First-principles data

We ran transition-state theory on r2SCAN+rVV10 (no better than guessing on published processes) on the initial uptake of TiI4 with no inhibitor on bare Cu(111) versus methylated amorphous SiO2 (a model of SiOCH), with 2.8 Si-CH3 and 1.4 OH per nm² (precursor at 10 Pa) (remark: this method missed its lab check on sticking probabilities; first steps on ideal surfaces, not a film's selectivity; one patch of a glass that a learned potential made; the slab may have a lower form; this approach missed its lab check on selectivity; uptake on Cu(111) may be too high) and found that its log10 of the uptake rate on Cu(111) over that on SiOCH (250 °C) is 3.6, its log10 of the uptake rate on Cu(111) over that on SiOCH (400 °C) is 3.9 and its log10 of the uptake rate on Cu(111) over that on SiOCH (550 °C) is 4.0.